crystal	functional	remark	calculated E_g of the dielectric [eV]
Ca₀.₆Si₀.₄O₁.₀₂N₀.₂₅ deposited on 4H-SiC	dielectric-dependent PBE0	a learned potential made the glass	5.28
Si₀.₈Sc₀.₂O₁.₁₆N₀.₅ deposited on 4H-SiC	dielectric-dependent PBE0	a learned potential made the glass	6.38
Si₀.₇La₀.₃O₁.₃₅N₀.₃₄ deposited on 4H-SiC	dielectric-dependent PBE0	a learned potential made the glass	5.98
Al₂Hf₂O₇ deposited on GaN	dielectric-dependent PBE0	a learned potential made the glass	6.64
amorphous Si0.7Lu0.3O1.13N0.48 on 4H-SiC	dielectric-dependent PBE0	a learned potential made the glass	6.25
Al₀.₉In₀.₁O₁.₅ deposited on 4H-SiC	dielectric-dependent PBE0	a learned potential made the glass	6.05
Al₀.₇Si₀.₃N₁.₁ deposited on 4H-SiC	dielectric-dependent PBE0	a learned potential made the glass	4.21